Simulation summary

Q: What does r2SCAN+U shifted to the HSE06 gap give for Y2CrSbO7 [Imma]?
A: The index of refraction along a at a wavelength of 589 nm is 2.04, the b-axis refractive index at 589 nm is 2.00 and the refractive index along the c axis at 589 nm is 2.01.

Task: estimate the r2SCAN shifted to the HSE06 gap result for LiCa2AuN2 [P4_2/mnm].
Answer: no(589 nm) 3.52 and refractive index along the c axis at 589 nm 2.84

Task: estimate the r2SCAN shifted to the HSE06 gap result for CaNpTcO6 [P-31c].
Answer: no(589 nm) 2.72 and refractive index along the c axis at 589 nm 2.09

Q: What does r2SCAN+U shifted to the HSE06 gap give for BiMg2MnO6 [Cmcm]?
A: The index of refraction along a at a wavelength of 589 nm is 2.11, the b-axis refractive index at 589 nm is 2.03 and the refractive index along the c axis at 589 nm is 2.09.